| Formula | Symmetry | Method | Result |
|---|---|---|---|
| tetragonal CdNi2Pr2 | P4/mbm, no. 127 | r²SCAN | ε″ (interband, 3 eV) 11; ε″ (interband, 5 eV) 5.7 |
| orthorhombic Pd5RhTi2 | Pbam, no. 55 | r²SCAN | ε″ (interband, 3 eV) 28; ε″ (interband, 5 eV) 6.5 |
| tetragonal Mg5Pd4Sn | P4/mmm, no. 123 | r²SCAN | ε″ (interband, 0.5 eV) 89; ε″ (interband, 0.75 eV) 49; ε″ (interband, 1 eV) 48; ε″ (interband, 1.25 eV) 28; ε″ (interband, 1.5 eV) 16; ε″ (interband, 2 eV) 11 |
| orthorhombic Ge3Ir2Mo | Pmc21, no. 26 | r²SCAN | ε″ (interband, 3 eV) 15; ε″ (interband, 5 eV) 12 |